First-principles data

formula & space group & functional & remark & theoretical energy gap [eV] \\
\hline
YCe$_2$LaP$_4$ & P2/m & hybrid DFT (HSE06) & - & 0.00 \\
Mg$_6$Ca$_5$ & C2/m & DFT (r2SCAN) & - & 0.00 \\
Sc$_3$SeBr$_4$Cl$_3$ & P3m1 & r2SCAN+rVV10 & - & 2.84 \\
La3Ni7Ga2 & R-3m & DFT (r2SCAN) & - & 0.00 \\
Cu$_3$YAs$_2$ & P-3m1 & hybrid DFT (HSE06) & - & 0.00 \\
C10H8ClMnN3O2 & P-1 & hybrid DFT (HSE06) & - & 3.45 \\
C$_{20}$H$_{26}$CdN$_4$O$_{12}$S$_2$ & P-1 & hybrid DFT (HSE06) & - & 3.73 \\
La6Cu8P8O3 & C222 & hybrid DFT (HSE06) & - & 0.00 \\
C5H6N2O2S & P-1 & r2SCAN+rVV10 & - & 4.02 \\
UY$_2$Cs$_3$S$_6$ & C2/m & hybrid DFT (HSE06) & - & 0.77 \\
C$_{15}$H$_{14}$BrN$_3$O$_4$ & P2$_1$ & r2SCAN+rVV10 & - & 2.42 \\
Ir$_6$Cr$_5$V & Immm & DFT (r2SCAN) & - & 0.00 \\
neptunium diarsenide (NpAs$_2$) & P4/nmm & DFT (r2SCAN) & - & 0.00 \\
ScY$_3$CSb$_2$ & Immm & DFT (r2SCAN) & - & 0.00 \\
Tl3Mn2ScSe6 & C2/m & DFT (r2SCAN) & - & 0.00 \\
VInCl$_2$F & P4/mmm & hybrid DFT (HSE06) & - & 2.25 \\
Co$_4$Tb$_2$Ba$_2$O$_{11}$ & P2 & hybrid DFT (HSE06) & 4f levels left out & 0.00 \\
TlSr2TaO6 & P21/c & hybrid DFT (HSE06) & - & 3.76 \\
tantalum oxyphosphate (TaO(PO$_4$)) & P4/n & GW (G₀W₀@r2SCAN) & - & 6.43 \\
Cl4 I1 Li1 Pa1 & C2/m, #12 & r2SCAN+rVV10 & - & 0.92 \\
KZnGaF6 & Imma & hybrid DFT (HSE06) & - & 6.33 \\
PdRu$_2$Sc$_3$ & P4/mmm & DFT (r2SCAN) & - & 0.00 \\
La$_3$C$_3$Cl$_2$ & P2$_1$/c & hybrid DFT (HSE06) & - & 0.00 \\
CoTl$_2$Cl$_2$F$_2$ & C2/m & r2SCAN+U+rVV10 & - & 3.25 \\
CsCO & I4/mmm & hybrid DFT (HSE06) & - & 3.66 \\
SnPt$_6$Fe & P4/mmm & DFT (r2SCAN) & - & 0.00 \\
Sn$_3$PtBa$_3$ & C2/m & DFT (r2SCAN) & - & 0.00 \\
C$_8$H$_4$O$_6$U & C2/c & r2SCAN+rVV10 & - & 2.20 \\
ZnCoTiP$_3$O$_{12}$ & R3c & hybrid DFT (HSE06) & - & 3.07 \\
AmI$_3$O$_9$ & P2$_1$/c & hybrid DFT (HSE06) & - & 3.43 \\
PuIn$_2$TlI$_6$ & R3 & hybrid DFT (HSE06) & - & 1.99 \\
Mn$_2$O$_2$H$_2$BrCl & P3m1 & hybrid DFT (HSE06) & - & 3.93 \\